First-principles data

crystal	symmetry	theory	average distance between Na and its 8 nearest neighbours [Å]
Na2LiZr3Rh3Sn3	No. 44	hybrid DFT (HSE06)	2.847